Ni, (111)-oriented surface, slab thickness = 12.2 Å by LDA (remark: doubtful: it includes the strain energy of another functional's geometry) -> surface energy 2.88 J m-2 [experimental value: Ni (Fm-3m): mean surface energy 1.73 J/m²]
rutile VO2 (P42/mnm), (001) surface, 7.0 Å film by vdW-DF-cx (remark: doubtful: it includes the strain energy of another functional's geometry) -> surface energy 1.70 J m-2
SrMg2FeH8 (P-3m1), (10-10)-oriented surface, slab thickness = 11.7 Å by PBEsol (remark: doubtful) -> surface energy 0.64 J m-2
TlPbI3 (Cmcm), (110)-oriented surface, slab thickness = 13.1 Å by PBEsol -> surface energy 0.18 J m-2
N-phase NaNbO3, (11-20)-oriented surface, slab thickness = 10.8 Å by LDA -> surface energy 1.17 J m-2
wurtzite InSb (P63mc), (10-10)-oriented surface, slab thickness = 8.1 Å by WC (remark: doubtful: it includes the strain energy of another functional's geometry) -> surface energy 0.34 J m-2
Zr2CN (C2/m), (010)-oriented surface, slab thickness = 4.9 Å by RPBE (remark: doubtful: it includes the strain energy of another functional's geometry) -> surface energy 3.01 J m-2
hexagonal LiIO3, (10-10)-oriented surface, slab thickness = 14.0 Å by MACE-MPA-0 (machine-learned potential) -> surface energy 0.36 J m-2
Ag2NiSn (Pmn21), (100)-oriented surface, slab thickness = 9.1 Å by r2SCAN -> surface energy 0.84 J m-2
W2Mo (Fmmm), (010)-oriented surface, slab thickness = 8.9 Å by PBEsol -> surface energy 3.41 J m-2
Fe2RuPb (Fm-3m), (110) surface, 8.7 Å film by SevenNet-0 (machine-learned potential) -> surface energy 0.28 J m-2
ScAlN2 (I41/amd), (001)-oriented surface, slab thickness = 4.2 Å by MACE-MPA-0 (machine-learned potential) -> surface energy 1.21 J m-2
Ga2AsP (Cm), (010)-oriented surface, slab thickness = 5.9 Å by PBE (remark: doubtful: it includes the strain energy of another functional's geometry) -> surface energy 0.59 J m-2
Pb2SSe (P3m1), (11-20) surface, 10.1 Å film by PBEsol -> surface energy 0.16 J m-2
Nb2As3P (Cm), (010)-oriented surface, slab thickness = 6.7 Å by r²SCAN+D3(BJ) -> surface energy 2.02 J m-2
In2ScAlN4 (Cm), (010)-oriented surface, slab thickness = 6.9 Å by PBE -> surface energy 1.30 J m-2
NaCl-type ScS, (001)-oriented surface, slab thickness = 12.9 Å by SevenNet-0 (machine-learned potential) -> surface energy 0.47 J m-2
RuIr (Pmmn), (001)-oriented surface, slab thickness = 9.5 Å by MACE-MPA-0 (machine-learned potential) -> surface energy 3.53 J m-2
Si5C (Imm2), (100)-oriented surface, slab thickness = 3.5 Å by MACE-MPA-0 (machine-learned potential) -> surface energy 0.94 J m-2
Ni2Cu3 (C2/m), (100) surface, 3.6 Å film by LDA (remark: doubtful: it includes the strain energy of another functional's geometry) -> surface energy 2.40 J m-2
MgZnO2 (C2/m), (010)-oriented surface, slab thickness = 7.5 Å by PBE (remark: doubtful: it includes the strain energy of another functional's geometry) -> surface energy 1.77 J m-2
w-BN, (10-10)-oriented surface, slab thickness = 8.8 Å by PET-OMat-S (machine-learned potential) -> surface energy 2.03 J m-2
TaNbP2 (Pc), (010)-oriented surface, slab thickness = 9.4 Å by PBEsol -> surface energy 2.62 J m-2
HfGeO4 (Cmmm), (100)-oriented surface, slab thickness = 9.9 Å by PBE -> surface energy 0.89 J m-2
epsilon-Fe, (0001)-oriented surface, slab thickness = 9.6 Å by PBE (remark: doubtful) -> surface energy 2.93 J m-2 [experimental value: Fe (Im-3m): mean surface energy 1.95 J/m² (in ultra high vacuum or helium)]
chalcopyrite CdGeP2, (110)-oriented surface, slab thickness = 10.1 Å by revPBE (remark: doubtful: it includes the strain energy of another functional's geometry) -> surface energy 0.53 J m-2
Cu2InAlO4 (R-3m), (11-20)-oriented surface, slab thickness = 7.7 Å by PBE (remark: doubtful: it includes the strain energy of another functional's geometry) -> surface energy 0.65 J m-2
LuSi2 (P6/mmm), (11-20) surface, 10.2 Å film by PET-OMat-S (machine-learned potential) -> surface energy 0.67 J m-2
β-NaFeO2-type MgSiN2, (100)-oriented surface, slab thickness = 8.0 Å by SevenNet-l3i5 (machine-learned potential) -> surface energy 1.89 J m-2
BaAg2HfO4 (C2/m), (010) surface, 8.5 Å film by MACE-MPA-0 (machine-learned potential) -> surface energy 0.45 J m-2
FeB-type TiSi (Pnma), (100) surface, 13.1 Å film by PW91 (remark: doubtful: it includes the strain energy of another functional's geometry) -> surface energy 2.40 J m-2
InAlAsSb (P3m1), (11-20)-oriented surface, slab thickness = 8.7 Å by PBEsol -> surface energy 0.51 J m-2